Simulation summary

Calculations on KRaSiO3(OH) (P21) with r²SCAN+SOC yield a valence spin splitting of 55 meV, a valence spin splitting coefficient α of 0.27 eV Å and a conduction spin splitting of 0.00 meV.
With r²SCAN+SOC, we obtain for YScH2Cl4 (P-6m2) a valence spin splitting of 0.00 meV and a conduction spin splitting of 0.00 meV.
Calculations on CaSc5Pd6 (Cmmm) with DFT-r2SCAN yield a states at the Fermi level of 0.57 per eV per atom.
With DFT-r2SCAN, we obtain for LaNi6Zn6 (Immm) a states at the Fermi level per eV per atom of its element (La 5d) of 0.68, a states at the Fermi level per eV per atom of its element (La 4f) of 0.083, a states at the Fermi level per eV per atom of its element (Ni 3d) of 0.52 and a states at the Fermi level per eV per atom of its element (Zn 3d) of 0.011.
Calculations on AgHfGeO5 (C2/c) with DFT-HSE06 yield a sizes of the largest moments within atomic spheres (Ag) of 0.48 μB and a sizes of the largest moments within atomic spheres (O) of 0.22 μB.
With r²SCAN+U, we obtain for the lithium nickel titanium oxide Li4NiTiO6 (C2) an energy of formation of -2.2 eV per atom.
Calculations on Lu2ThS3 (P-3m1) with DFT-r2SCAN yield a volume of 21 Å³ per atom.
Calculations on the thallium indium oxide TlInO2 (R-3m) with DFT-r2SCAN yield a nearest neighbours (In–O) of 2.22 Å and a nearest neighbours (Tl–O) of 2.86 Å.
With DFT-r2SCAN, we obtain for intermetallic LaCr2Al20 (Fd-3m) a unscreened plasma energy of free electrons of 3.00 eV, a lowest plasmon of 15.99 eV, a plasmonic quality −ε1/ε2 at 633 nm of 0.61, a sunlight absorbed by an opaque piece of 26 %, a daylight through a 10 nm film of 15 % and a mean interband ε2 from 800 to 2500 nm of 94.
With DFT-r2SCAN, we obtain for the scandium platinum carbide Sc3PtC (Imma) a nearest neighbours (Sc–C) of 2.26 Å and a nearest neighbours (Sc–Pt) of 2.65 Å.
With DFT-r2SCAN, we obtain for the nickel gallium antimonide Ni8GaSb2 (C2/m) a plasma frequency of 3.74 eV, a rms Fermi velocity of 3.06 ×10⁵ m/s, a resistivity times mean free path of 11.6 ×10⁻¹⁶ Ω m², a lowest plasma frequency of 3.45 eV, a highest plasma frequency of 4.02 eV and a resistivity times mean free path along best axis of 10.6 ×10⁻¹⁶ Ω m².
Calculations on the cobalt platinum boride CoPtB (Fdd2) with DFT-r2SCAN yield a mean Bader basin volume (Co) of 9.8 Å³, a mean Bader basin volume (Pt) of 16.2 Å³ and a mean Bader basin volume (B) of 6.9 Å³.